transition-state theory on rev-vdW-DF2//r2SCAN+rVV10 gives tricarbonyl(trimethylenemethane)ruthenium adsorbed on a full inhibitor layer of 3-hexyne (bound by hexyne + H* → C6H11*; 2.8 per nm²), less one molecule per cell, on Co native oxide surface model: wurtzite CoO(0001), 5.7 OH/nm², all bridging (1.40 nm² surface unit cell, gas-phase pressure of 10 Pa) (remark: not checked against measurements; this method nearly closes the oxide's gap; with estimated vibrations) a log10 of the equilibrium site occupancy (fraction of sites) by the intact molecule at 250 °C, neglecting reactions of -9.9. rev-vdW-DF2//r2SCAN+rVV10 gives the reaction O-H* + HfCl4 → O-HfCl3* + HCl at a full inhibitor layer of butyltrihydroxysilane (bound by Si(nBu)(OH)3 + OH* → SiC4H11O3* + H2O; 4.2 per nm²) on a-HfO2 (6.7 OH/nm²) (1.19 nm² supercell) (remark: not checked against measurements; an unconfirmed saddle; one patch of a glass that a learned potential made; other bonds change too; the reference layer relaxed to a lower form) an activation barrier relative to the adsorbed state of 1.28 eV. rev-vdW-DF2//r2SCAN+rVV10 gives the reaction Ru(EtCp)2 → Ru(EtCp)* + EtCp* (Ru(EtCp)2 = bis(ethylcyclopentadienyl)ruthenium) at a full inhibitor layer of imidazole (bound by imidazole → C3H3N2* + ½ H2; 6.1 per nm²), less one molecule per cell, on Cu (111), bare (1.48 nm² supercell) (remark: not checked against measurements; a surface atom is drawn up, over an unknown barrier; from a constrained structure, not a true saddle; its electronic state is in doubt) an ETS relative to the separated reactants of 3.88 eV and an activation barrier relative to the adsorbed state of 4.49 eV. transition-state theory on optB88-vdW//r2SCAN+rVV10 predicts that the reaction Hf(NMe2)4 → C8H23HfN4* + H* (by C-H scission; Hf(NMe2)4 = tetrakis(dimethylamido)hafnium) at a full inhibitor layer of FC6H4NH2 (bound by FC6H4NH2 → C6H5NF* + ½ H2; 2.7 per nm²), less one molecule per cell, on W (110), bare (1.48 nm² surface unit cell, gas-phase pressure of 10 Pa) (remark: not checked against measurements; assumes that the H is carried off; with estimated vibrations) has a log10 of the net rate per site in s⁻¹ at 150 °C, ignoring competing reactions of 3.7, a log10 of the net rate per site in s⁻¹ at 250 °C, ignoring competing reactions of 1.8 and a log10 of the net rate per site in s⁻¹ at 350 °C, ignoring competing reactions of 0.5. transition-state theory on optB88-vdW//r2SCAN+rVV10 gives the reaction O-H* + WOCl4 → O-WOCl3* + HCl at a full inhibitor layer of (dimethylamino)trimethylsilane (bound by SiMe3(NMe2) + H* → SiC3H9* + C2H7N; 2.7 per nm²), less one molecule per cell, on amorphous Al2O3 with 7.2 OH per nm² (1.11 nm² cell, gas at 10 Pa) (remark: not checked against measurements; one patch of a glass that a learned potential made; the slab has a lower form; with estimated vibrations) an activation energy for reaction out of the adsorbed state from the Arrhenius equation at 400 °C of 0.56 eV, a log k (base 10, k in s⁻¹) for the surface reaction from the adsorbed state at 400 °C of 9.1, a log kb (base 10, backward reaction, s⁻¹) at 400 °C of 6.9, a log10 k_des (k_des in s⁻¹) for the gaseous product at 400 °C of 12.9 and a lg of the reactive collision probability at the surface at 400 °C of 0.0. transition-state theory on optB88-vdW//r2SCAN+rVV10 gives H2 adsorbed on a full inhibitor layer of butanethiol (bound by BuSH + OH* → C4H9S* + H2O; 4.1 per nm²) on model native oxide of Mo: a-MoO3, 4.1 OH nm⁻² (1.46 nm² surface unit cell, gas-phase pressure of 10 Pa) (remark: r2SCAN+rVV10 missed its lab check on layers' densities and losses; one patch of a glass that a learned potential made) a log10 of the equilibrium site occupancy (fraction of sites) by the intact molecule at 250 °C, neglecting reactions of -7.5. transition-state theory on HSE06-D3(BJ)//r2SCAN+rVV10 predicts that H2 adsorbed on amorphous TiO2 surface of 4.1 OH/nm² carrying the O-MoOCl3* product of the MoOCl4 step O-H* + MoOCl4 → O-MoOCl3* + HCl (1.46 nm² surface unit cell, gas-phase pressure of 10 Pa) (remark: not checked against measurements; one patch of a glass that a learned potential made) has a log10 of the equilibrium site occupancy (fraction of sites) by the intact molecule at 250 °C, neglecting reactions of -7.3. transition-state theory on r2SCAN+rVV10 gives the reaction Ru(EtCp)2 → Ru(EtCp)* + EtCp* (Ru(EtCp)2 = bis(ethylcyclopentadienyl)ruthenium) at a full inhibitor layer of (dimethylamino)trimethylsilane (bound by SiMe3(NMe2) → SiC5H14N* + ½ H2; 2.0 per nm²), less one molecule per cell, on Rh (111), bare (0.99 nm² surface unit cell, gas-phase pressure of 10 Pa) (remark: not checked against measurements; crowded by its periodic images; from a constrained structure, not a true saddle; r2SCAN+rVV10's magnetism here may be an artefact; with estimated vibrations) a log10 of the forward prefactor in s⁻¹ at 250 °C, with the adsorbed state as the initial state of 13.0 and a log k (base 10, k in s⁻¹) for the surface reaction from the adsorbed state at 250 °C of 1.6. transition-state theory on rev-vdW-DF2//r2SCAN+rVV10 predicts that the reaction Mo(PhEt)2 → Mo(PhEt)* + PhEt (Mo(PhEt)2 = bis(ethylbenzene)molybdenum) on amorphous WO3 with 4.1 OH/nm² (model of the native oxide on W) (1.46 nm² surface unit cell, gas-phase pressure of 10 Pa) (remark: this method missed its lab check on sticking probabilities; a lower path may exist; an electron probably moves on adsorption; an upper limit; from a constrained structure, not a true saddle; its electronic state is in doubt; one patch of a glass that a learned potential made; the adsorbed molecule is an ion; with estimated vibrations) has a log10 of the net rate per site in s⁻¹ at 150 °C, ignoring competing reactions of -1.7, a log10 of the net rate per site in s⁻¹ at 250 °C, ignoring competing reactions of -0.7, a log10 of the net rate per site in s⁻¹ at 350 °C, ignoring competing reactions of -1.1 and a log10 of the net rate per site in s⁻¹ at 450 °C, ignoring competing reactions of -1.4. r2SCAN+rVV10 gives the reaction [C4H6O2]H* + RuO4 → [C4H6O2]ORuO2(OH)* at a full inhibitor layer of butanoic acid (bound by nPrCOOH → C4H7O2* + ½ H2; 6.3 per nm²), less one molecule per cell, on Ru (0001), bare (1.57 nm² supercell) (remark: not checked against measurements; an unconfirmed saddle) an ETS relative to the separated reactants of 0.57 eV. transition-state theory on rev-vdW-DF2//r2SCAN+rVV10 predicts that the reaction MoO2Cl2 → MoO2Cl* + Cl* at a full inhibitor layer of bis(dimethylamino)dimethylsilane (bound by SiMe2(NMe2)2 → SiC4H12N* + C2H6N*; 1.3 per nm²), less one molecule per cell, on bare C54-phase TiSi2(001) (1.57 nm² surface unit cell, gas-phase pressure of 10 Pa) (remark: not checked against measurements; an upper limit; its electronic state is in doubt; other bonds change too; the slab has a lower form; with estimated vibrations) has a log10 of the net rate per site in s⁻¹ at 250 °C, ignoring competing reactions of 4.2, a log10 of the net rate per site in s⁻¹ at 400 °C, ignoring competing reactions of 4.2 and a log10 of the net rate per site in s⁻¹ at 550 °C, ignoring competing reactions of 4.1. transition-state theory on r2SCAN+rVV10 gives the reaction MoCl5 → MoCl4* + Cl* at a full inhibitor layer of FC6H4NH2 (bound by FC6H4NH2 → C6H5NF* + ½ H2; 2.6 per nm²), less one molecule per cell, on Mo (110), bare (1.54 nm² surface unit cell, gas-phase pressure of 10 Pa) (remark: not checked against measurements; its electronic state is in doubt; the product can fall back, so it assumes a further step that takes 1 s; with estimated vibrations) a log10 of the net rate per site in s⁻¹ at 250 °C, ignoring competing reactions of -0.1, a log10 of the net rate per site in s⁻¹ at 400 °C, ignoring competing reactions of -0.1 and a log10 of the net rate per site in s⁻¹ at 550 °C, ignoring competing reactions of -0.1.